Computed values

ωB97M-V/SMD//B3LYP-D4 with 12 explicit outer waters and a learned potential's vibrations run on aqueous conversion of [Cd(HO2)(H2O)5]⁺ (octahedral, singlet, ligand bound by 1 O, protonated at O) to [Cd(H2O2)(OH)(H2O)5]⁺ (capped octahedral, singlet, ligand bound by 1 OH, protonated at O and coordinated O), balanced by liquid water; ligand, in any protonation state: peroxide (remark: not checked against measurements; unsure by about 10 kJ/mol) finished: standard-state Gibbs free energy change (25 °C) = 25.0 kJ mol⁻¹
r²SCAN-D4/SMD//B3LYP-D4 with no outer waters run on aqueous conversion of [Co(C3H2O4)(H2O)4] (octahedral, quartet, ligand bound by 2 carboxyl O) to [Co(C3H2O4)(H2O)5] (octahedral, quartet, ligand bound by 1 carboxyl O), balanced by liquid water; ligand, in any protonation state: malonate (remark: not checked against measurements) finished: standard-state Gibbs free energy change (25 °C) = 16.9 kJ mol⁻¹
LC-ωPBE-D3(BJ)/SMD//B3LYP-D4 with no outer waters run on aqueous conversion of [Ce(H2O)8]³⁺ (square antiprismatic, doublet) to [Ce(H2O)9]³⁺ (tricapped trigonal prismatic, doublet), balanced by liquid water (remark: not checked against measurements) finished: standard-state Gibbs free energy change (25 °C) = 4.5 kJ mol⁻¹
ωB97M-V/SMD//B3LYP-D4 with no outer waters run on aqueous conversion of [Ru(C6H5O7)(OH)(H2O)2]⁻ (octahedral, doublet, ligand bound by 1 alcohol O and 2 carboxyl O, protonated at carboxyl O) to [Ru(C6H5O7)(OH)(H2O)2]⁻ (octahedral, doublet, ligand bound by 1 alcohol OH and 2 carboxyl O, protonated at coordinated alcohol O), ligand, in any protonation state: citrate (remark: not checked against measurements) finished: standard-state Gibbs free energy change (25 °C) = 11.9 kJ mol⁻¹
ωB97M-V/SMD//B3LYP-D4 with no outer waters run on aqueous conversion of [Cr(C3H2O4)(H2O)4]⁺ (octahedral, quartet, ligand bound by 2 carboxyl O) to [Cr(C3H3O4)(OH)(H2O)4]⁺ (octahedral, quartet, ligand bound by 1 carboxyl O, protonated at carboxyl O), balanced by liquid water; ligand, in any protonation state: malonate (remark: not checked against measurements) finished: standard-state Gibbs free energy change (25 °C) = 32.6 kJ mol⁻¹
LC-ωPBE-D3(BJ)/SMD//B3LYP-D4 with no outer waters run on the aqueous conversion of [CeCl(OH)(H2O)6]⁺ (dodecahedral, doublet) to [CeCl(OH)(H2O)4]⁺ (octahedral, doublet), balanced by liquid water (remark: not checked against measurements) finished: standard-state Gibbs free energy change (25 °C) = -1.0 kJ mol⁻¹
PBE0-D3(BJ)/SMD//B3LYP-D4 with no outer waters run on aqueous conversion of [Zn(C4H4O5)(H2O)5] (octahedral, singlet, ligand bound by 1 carboxyl O, protonated at alcohol O) to [Zn(C4H4O5)(H2O)4] (octahedral, singlet, ligand bound by 2 carboxyl O, protonated at alcohol O), balanced by liquid water; ligand, in any protonation state: L-malate (remark: not checked against measurements) finished: standard-state Gibbs free energy change (25 °C) = 10.2 kJ mol⁻¹
PBE0-D3(BJ)/SMD//B3LYP-D4 with no outer waters run on the aqueous conversion of [CeF4(H2O)4] (dodecahedral, singlet) to [CeF4(H2O)2] (octahedral, singlet), balanced by liquid water (remark: not checked against measurements) finished: standard-state Gibbs free energy change (25 °C) = -21.2 kJ mol⁻¹
ωB97M-V/SMD//B3LYP-D4 with no outer waters run on the aqueous conversion of [MoO2(C2O4)(OH)(H2O)]⁻ (distorted octahedral, singlet, ligand bound by 2 carboxyl O) to [MoO2(C2O4)(OH)]⁻ (trigonal bipyramidal, singlet, ligand bound by 2 carboxyl O), balanced by liquid water; ligand, in any protonation state: oxalate (remark: not checked against measurements) finished: standard-state Gibbs free energy change (25 °C) = 1.9 kJ mol⁻¹
ωB97M-V/SMD//B3LYP-D4 with no outer waters run on aqueous conversion of [Cu(C2O4)(H2O)]⁻ (distorted T-shaped, singlet, ligand bound by 2 carboxyl O) to [Cu(C2O4)(H2O)2]⁻ (tetrahedral, singlet, ligand bound by 2 carboxyl O), balanced by liquid water; ligand, in any protonation state: oxalate (remark: not checked against measurements) finished: standard-state Gibbs free energy change (25 °C) = 14.0 kJ mol⁻¹
PBE0-D3(BJ)/SMD//B3LYP-D4 with no outer waters run on aqueous conversion of [Ru(C4H3O6)(H2O)3] (octahedral, doublet, ligand bound by 1 alcohol O and 2 carboxyl O, protonated at alcohol O) to [Ru(C4H3O6)(H2O)4] (octahedral, doublet, ligand bound by 1 alcohol O and 1 carboxyl O, protonated at alcohol O), balanced by liquid water; ligand, in any protonation state: L-tartrate (remark: not checked against measurements) finished: standard-state Gibbs free energy change (25 °C) = 30.5 kJ mol⁻¹
r²SCAN-D4/SMD//B3LYP-D4 with no outer waters run on the aqueous conversion of [Zr(H2PO4)(OH)(H2O)6]²⁺ (dodecahedral, singlet, ligand bound by 1 phosphoryl O, protonated at phosphoryl O ×2) to [Zr(HPO4)(H2O)6]²⁺ (dodecahedral, singlet, ligand bound by 2 phosphoryl O, protonated at phosphoryl O), balanced by liquid water; ligand, in any protonation state: phosphate (remark: not checked against measurements) finished: standard-state Gibbs free energy change (25 °C) = -6.7 kJ mol⁻¹
PBE0-D3(BJ)/SMD//B3LYP-D4 with no outer waters run on aqueous conversion of [CuF3(H2O)]⁻ (square planar, doublet) to [CuF3(H2O)2]⁻ (square pyramidal, doublet), balanced by liquid water (remark: not checked against measurements) finished: standard-state Gibbs free energy change (25 °C) = 6.5 kJ mol⁻¹
LC-ωPBE-D3(BJ)/SMD//B3LYP-D4 with no outer waters run on aqueous conversion of [Hf(SO4)(H2O)7]²⁺ (square antiprismatic, singlet, ligand bound by 1 sulfuryl O) to [Hf(HSO4)(OH)(H2O)6]²⁺ (square antiprismatic, singlet, ligand bound by 1 sulfuryl O, protonated at sulfuryl O), balanced by liquid water; ligand, in any protonation state: sulfate (remark: not checked against measurements) finished: standard-state Gibbs free energy change (25 °C) = 13.7 kJ mol⁻¹
PBE0-D3(BJ)/SMD//B3LYP-D4 with no outer waters run on aqueous conversion of [TiOCl2(OH)(H2O)2]⁻ (distorted octahedral, singlet) to [TiOCl2(OH)(H2O)]⁻ (square pyramidal, singlet), balanced by liquid water (remark: not checked against measurements) finished: standard-state Gibbs free energy change (25 °C) = -7.7 kJ mol⁻¹
r²SCAN-D4/SMD//B3LYP-D4 with no outer waters run on the aqueous conversion of [TeO2(OH)]⁻ (trigonal pyramidal, singlet) to [TeO(OH)3]⁻ (seesaw, singlet), balanced by liquid water (remark: not checked against measurements) finished: standard-state Gibbs free energy change (25 °C) = 8.7 kJ mol⁻¹
ωB97M-V/SMD//B3LYP-D4 with no outer waters run on aqueous conversion of [Si(C2H3O2)(OH)4]⁻ (trigonal bipyramidal, singlet, ligand bound by 1 carboxyl O) to [SiO(C2H3O2)(OH)2]⁻ (tetrahedral, singlet, ligand bound by 1 carboxyl O), balanced by liquid water; ligand, in any protonation state: acetate (remark: not checked against measurements) finished: standard-state Gibbs free energy change (25 °C) = 12.7 kJ mol⁻¹
ωB97M-V/SMD//B3LYP-D4 with no outer waters run on the aqueous conversion of [InF(OH)(H2O)4]⁺ (octahedral, singlet) to [InF(OH)(H2O)3]⁺ (trigonal bipyramidal, singlet), balanced by liquid water (remark: not checked against measurements) finished: standard-state Gibbs free energy change (25 °C) = 14.9 kJ mol⁻¹
ωB97M-V/SMD//B3LYP-D4 with no outer waters run on the aqueous conversion of [Ce(HPO4)(H2O)8]⁺ (tricapped trigonal prismatic, doublet, ligand bound by 1 phosphoryl O, protonated at phosphoryl O) to [Ce(HPO4)(H2O)7]⁺ (dodecahedral, doublet, ligand bound by 1 phosphoryl O, protonated at phosphoryl O), balanced by liquid water; ligand, in any protonation state: phosphate (remark: not checked against measurements) finished: standard-state Gibbs free energy change (25 °C) = -1.5 kJ mol⁻¹
PBE0-D3(BJ)/SMD//B3LYP-D4 with no outer waters run on the aqueous conversion of [Co(NO3)(OH)(H2O)4] (octahedral, quartet, ligand bound by 1 O) to [Co(NO3)(OH)(H2O)3] (octahedral, quartet, ligand bound by 2 O), balanced by liquid water; ligand, in any protonation state: nitrate (remark: not checked against measurements) finished: standard-state Gibbs free energy change (25 °C) = -6.2 kJ mol⁻¹
PBE0-D3(BJ)/SMD//B3LYP-D4 with no outer waters run on the aqueous conversion of [In(C4H4O6)(OH)(H2O)2] (distorted octahedral, singlet, ligand bound by 1 alcohol OH and 2 carboxyl O, protonated at alcohol O and coordinated alcohol O) to [In(C4H4O6)(OH)(H2O)4] (octahedral, singlet, ligand bound by 1 carboxyl O, protonated at alcohol O ×2), balanced by liquid water; ligand, in any protonation state: L-tartrate (remark: not checked against measurements) finished: standard-state Gibbs free energy change (25 °C) = 2.2 kJ mol⁻¹
LC-ωPBE-D3(BJ)/SMD//B3LYP-D4 with no outer waters run on the aqueous conversion of [Hf(C2H3O2)(OH)5]²⁻ (distorted pentagonal bipyramidal, singlet, ligand bound by 2 carboxyl O) to [Hf(C2H3O2)(OH)5]²⁻ (octahedral, singlet, ligand bound by 1 carboxyl O), ligand, in any protonation state: acetate (remark: not checked against measurements) finished: standard-state Gibbs free energy change (25 °C) = -5.7 kJ mol⁻¹
PBE0-D3(BJ)/SMD//B3LYP-D4 with no outer waters run on the aqueous conversion of [Cu(H2PO4)2(H2O)4] (octahedral, doublet, ligand bound by 2 phosphoryl O, protonated at phosphoryl O ×4) to [Cu(H2PO4)2(H2O)3] (square pyramidal, doublet, ligand bound by 2 phosphoryl O, protonated at phosphoryl O ×4), balanced by liquid water; ligand, in any protonation state: phosphate (remark: not checked against measurements) finished: standard-state Gibbs free energy change (25 °C) = -5.6 kJ mol⁻¹
LC-ωPBE-D3(BJ)/SMD//B3LYP-D4 with no outer waters run on change from [Ti(OH)4(H2O)2] (distorted octahedron, spin multiplicity 1) to [Ti(OH)4(H2O)] (trigonal bipyramid, spin multiplicity 1) in aqueous medium, balanced by liquid water (remark: not checked against measurements) finished: standard-state Gibbs free energy change (25 °C) = -19.8 kJ mol⁻¹